Compound & System & Method & Remark & Result \\
\hline
amorphous HfO$_2$ with 6.7×10¹⁴ OH/cm² & reaction O-H* + GaCl3 → O-GaCl2* + HCl at a full inhibitor layer of aniline (bound by aniline + OH* → C6H6N* + H2O; 4.2 per nm²), 1.19 nm² periodic slab model & rev-vdW-DF2//r2SCAN+rVV10 & not checked against measurements; one patch of a glass that a learned potential made & E$_{TS}$ relative to the separated reactants 0.66 eV; E$_{TS}$ − E$_{IS}$, with the adsorbed state as initial state (IS) 1.62 eV; shift of the transition-state energy by the inhibitor, inhibited less uninhibited surface, each at its best site 1.57 eV; reaction energy to the adsorbed products, relative to the separated reactants 0.61 eV; reaction energy from the separated reactants to the separated products -0.03 eV \\
pristine W(110) & reaction LaCp3 → C15H14La* + H* (by C-H scission; LaCp3 = tris(cyclopentadienyl)lanthanum) at a full inhibitor layer of butanethiol (bound by BuSH → C4H9S* + ½ H2; 6.1 per nm²), less one molecule per cell,, 1.48 nm² periodic slab model & rev-vdW-DF2//r2SCAN+rVV10 & not checked against measurements; the inhibitors move aside, over an unknown barrier; the reference layer relaxed to a lower form; the top may be a constrained point on the way into the layer & E$_{TS}$ relative to the separated reactants 3.61 eV; shift of the transition-state energy by the inhibitor, inhibited less uninhibited surface, each at its best site 6.56 eV \\
pristine Cu(111) & reaction [C2H5O]* + Hf(NMe2)4 → NMe2* + [C2H5O]Hf(NMe2)3 (Hf(NMe2)4 = tetrakis(dimethylamido)hafnium) at a full inhibitor layer of ethanol (bound by EtOH → C2H5O* + ½ H2; 4.7 per nm²), 1.48 nm² periodic slab model & rev-vdW-DF2//r2SCAN+rVV10 & not checked against measurements; from a constrained structure, not a true saddle; the top may be a constrained point on the way into the layer & E$_{TS}$ relative to the separated reactants 0.25 eV \\
bare TiN(100) & reaction [C6H6N]* + InCp → C5H5* + [C6H6N]In (InCp = (cyclopentadienyl)indium) at a full inhibitor layer of aniline (bound by aniline → C6H6N* + ½ H2; 4.5 per nm²), 1.78 nm² cell & optB88-vdW//r2SCAN+rVV10 & not checked against measurements; from a constrained structure, not a true saddle & E$_{TS}$ relative to the separated reactants 3.81 eV \\
pristine Ru(0001) & reaction Hf(NMe2)4 → Hf(NMe2)3* + NMe2* (Hf(NMe2)4 = tetrakis(dimethylamido)hafnium) at a full inhibitor layer of benzenethiol (bound by PhSH → C6H5S* + ½ H2; 1.9 per nm²), 1.57 nm² periodic slab model & optB88-vdW//r2SCAN+rVV10 & not checked against measurements; an unconfirmed saddle; the inhibitors move aside, over an unknown barrier & E$_{TS}$ relative to the separated reactants 0.95 eV; E$_{TS}$ − E$_{IS}$, with the adsorbed state as initial state (IS) 1.97 eV; shift of the transition-state energy by the inhibitor, inhibited less uninhibited surface, each at its best site 3.51 eV \\
amorphous SiO$_2$ with 4.1×10¹⁴ OH/cm² & reaction O-[C3H9Si]* + CoCp(CO)2 → O-Co(CO)2* + [C3H9Si]C5H5 (CoCp(CO)2 = dicarbonyl(cyclopentadienyl)cobalt) at a full inhibitor layer of (dimethylamino)trimethylsilane (bound by SiMe3(NMe2) + H* → SiC3H9* + C2H7N; 2.8 per nm²), less one molecule per cell,, 1.45 nm² periodic slab model & r2SCAN+rVV10 & not checked against measurements; from a constrained structure, not a true saddle; one patch of a glass that a learned potential made; the slab has a lower form & E$_{TS}$ relative to the separated reactants 3.44 eV; E$_{TS}$ − E$_{IS}$, with the adsorbed state as initial state (IS) 4.08 eV \\